| compound | system | method | remark | result |
|---|---|---|---|---|
| bond scission of adsorbed HCOOH that gives CHOH* and O* on iridium (111) | - | RPBE//rev-vdW-DF2 | not checked against measurements | ΔE_rxn (species adsorbed separately) 0.32 eV |
| reaction CH3C* → CH3* + C* on Si-terminated TiSi(210) (axes b < c < a) | - | r2SCAN+rVV10//rev-vdW-DF2 | not checked against measurements; the surface itself rearranges | ΔE_rxn (species adsorbed separately) 1.03 eV |
| a-HfO₂ slab with 6.7 surface OH per nm² | reaction BuSH → SBu* + H* (by S-H scission; BuSH = butanethiol), 1.19 nm² cell | rev-vdW-DF2//r2SCAN+rVV10 | not checked against measurements; one patch of a glass that a learned potential made; the product is barely a minimum | E(adsorbed products) − E(separated reactants) -0.65 eV |
| the reaction AlH(acac)* → Al(acac)* + H* on Al-terminated θ-CuAl2(001) | acac: acetylacetonate | optB88-vdW//rev-vdW-DF2 | this method puts whole depositions too far uphill; the surface itself rearranges | ΔE_rxn (species adsorbed separately) 0.68 eV |
| CH₃ transfer from adsorbed Al(CH₃CH(CH₂)CH₃)(CH₃) to the Al-terminated Al₃Ti(110) surface leaving adsorbed Al(CH₃CH(CH₂)CH₃) | - | optB88-vdW//rev-vdW-DF2 | this method puts whole depositions too far uphill | ΔE_rxn (species adsorbed separately) 0.05 eV |
| hydroxylated wurtzite ZnO(0001) with 5.6×10¹⁴ cm⁻² bridging OH groups | reaction O-H* + ZrCl4 → O-ZrCl3* + HCl (first ligand exchange), 1.08 nm² cell | r2SCAN+rVV10 | not checked against measurements; the polar slab has an unscreened field | reaction energy ΔE, separated reactants → separated products -2.12 eV; reaction energy from separated reactants to separated products, best site found -2.36 eV |
| TaCl₅* + AlH₃* → AlH₃Cl* + TaCl₄* on Al₃Ta(110) (Al termination) | - | optB88-vdW//rev-vdW-DF2 | this method puts whole depositions too far uphill; the program warned about an electronic state | ΔE_rxn (species adsorbed separately) -0.86 eV |
| the reaction HCOOH* → CHOH* + O* on Ru(10-11) | - | rev-vdW-DF2 | not checked against measurements | ΔE_rxn (species adsorbed separately) -0.71 eV |
| model native oxide of Mo: a-MoO₃, 4.1 OH nm⁻² | reaction [C6H6N]* + MoO2Cl2 → Cl* + [C6H6N]MoO2Cl at a full inhibitor layer of aniline (bound by aniline + OH* → C6H6N* + H2O; 2.7 per nm²), 1.46 nm² cell | HSE06-D3(BJ)//r2SCAN+rVV10 | not checked against measurements; one patch of a glass that a learned potential made | E(adsorbed products) − E(separated reactants) -0.88 eV; overall reaction energy, separated reactants to separated products 0.29 eV |
| 4H-SiC(0001), with one OH on each top Si atom | reaction O-H* + Ru(EtCp)2 → O-Ru(EtCp)* + EtCpH (Ru(EtCp)2 = bis(ethylcyclopentadienyl)ruthenium), 0.98 nm² cell | rev-vdW-DF2//r2SCAN+rVV10 | not checked against measurements; on the hexagonally stacked one of this polytype's two terraces; the gaseous product is hardly bound there | E(adsorbed products) − E(separated reactants) 1.95 eV |
| Hf₂Si₂O₅N₂ (amorphous) | reaction Si-N + H2O → Si-OH + H-N of one molecule with one Si-N bond, at one 1.69 Å bond picked as typical, with the attacked Si bonded to 2 O and 2 N, and the leaving N to 3 Si at angles of 120° and 151° to the bond | r2SCAN+rVV10 | this method missed its lab check on reaction energies; a learned potential made the glass; other bonds change too; the search is unsure in glasses with a metal; the attacked bond doesn't fully break | E(product) − E(empty glass) − E(free molecule) 0.79 eV |
| reaction H2* → 2 H* on Si-terminated CoSi2(111) precovered with 13.5 Si per nm² | 1.12 nm² cell | r2SCAN+rVV10//rev-vdW-DF2 | not checked against measurements | ΔE_rxn (species adsorbed separately) -0.98 eV |